formula	symmetry	case	functional	remark	result
WAu7	Im-3m	-	DFT-PBE	-	volume 18 Å³/atom
MgGeN2	#156	(11-20) slab, slab thickness = 6.4 Å	SevenNet-0 (machine-learned potential)	-	surface energy 1.1 J/m2
Ta	Im-3m	(110) surface, 9.3 Å film	DFT (r2SCAN)	-	density of states within about 0.2 eV of the Fermi level 1.192 states/eV per atom
SrZrTe6	#38	2D form, number of layers: 1	DFT-PBE	doubtful: it includes the strain energy of another functional's geometry	energy of formation -0.7 eV/atom